[r2SCAN on HSE06 geometries] monoclinic ZrO2, vacant O site next to La substituting for Zr, charge +2, spin 1/2, on the O site with 3 Zr at a mean 2.09 Å, about C1 symmetry, nucleus: Zr with 6 O at 1.98 to 2.15 Å, 2.15 Å from the atom with the most spin (remark: the isotropic part lacks core polarization; in a test radical the isotropic part was over 25% off the all-electron value): ⁹¹Zr anisotropic hyperfine coupling constant b (A∥ = a + 2b) = 0.22 MHz